Mg$_2$Ir$_2$In [#71] by r2SCAN meta-GGA => quadrupole coupling size (In) 590 MHz, highest NQR line (In) 94.5 MHz
Zr4IrGa [P4/mcc] by r2SCAN meta-GGA => quadrupole coupling size (Ga) 27.3 MHz, highest NQR line (Ga) 13.7 MHz